DFT results

- Se-on-Ge substitution with 4 Ti and 1 Ge neighbours in the film of the a-Ti<sub>0.50</sub>Ge<sub>0.50</sub>-on-Ge contact (site 7, sample 2): PET-MAD (a learned potential, unrelaxed) segregation energy from the bulk -2.76 eV
- Pb migration along Si¹⁺–O–Si⁴⁺ at the Si(110)/SiO<sub>2</sub> interface (model A, crossing 28, Si–O–Si angle 150°) under +6.0% strain: PET-MAD (a learned potential) formation energy relative to the atom in crystalline Si -0.171 eV, energy change in the hop 1.38 eV
- Σ11(332) grain boundary in Mo with O in hole 1 and O in hole 2 and O for its roomy atom: PET-MAD (a learned potential) segregation energy per defect -2.36 eV, excess volume 1.10 Å
- sample 2 of silicon contacted by amorphous Ti<sub>0.62</sub>Si<sub>0.38</sub> with the Si atom at site 3 of plane 2 (adjacent to 1 Ti and 4 Si) replaced by In: r²SCAN volume added by the dopant 9.38 Å³, energy left once the dopant is taken out 5e-05 eV, volume change left once the dopant is taken out, in size 0.30 Å³
- sample 23 of silicon contacted by amorphous Ti<sub>0.50</sub>Si<sub>0.50</sub> with the Si atom at site 1 of plane 1 (adjacent to 1 Ti and 4 Si) replaced by Sn: PET-MAD (a learned potential, unrelaxed) segregation energy from the bulk -0.0496 eV
- Co Σ3(111) GB with a vacancy at the tight site (5× supercell): PET-MAD (a learned potential) segregation energy per defect -0.111 eV, boundary energy 1.19 J/m², excess volume 0.313 Å
- Mo Σ27(552) GB with S segregated to both the large- and small-volume substitutional sites: r2SCAN (relaxing) segregation energy per defect -2.18 eV, excess volume 1.13 Å, specific resistance 1.206 fΩ m²
- oxygen on a monolayer of Li on Ir(111) at +9% strain: PET-MAD (a learned potential) O adsorption energy at 1/4 ML -4.68 eV, O adsorption energy from 1/4 to 1/2 ML -4.27 eV, O adsorption energy from 1/2 to 1 ML -4.17 eV, upright O vibration at 1/4 ML 358 cm⁻¹